DFT results

Crystal; Symmetry; Case; Functional; Result
Ca2ZnNAs; P2_1/m, monoclinic; -; PET-MAD-S 1.6 (machine-learned potential); "Voigt–Reuss–Hill shear modulus 41.47 GPa; E_Hill 102.1 GPa; ν_H 0.231; polycrystalline longitudinal sound velocity 5.451 km/s; transverse sound velocity v_t of the polycrystalline aggregate 3.222 km/s; Debye temperature from elastic constants 394.9 K"
Ta4B3Sn; P6_3/mmc, hexagonal; V_B^0 center (site 1 of 2), supercell of 48 atoms; r²SCAN+SOC; average DOS within approximately ±0.4 eV of the Fermi level 0.281 states/eV per atom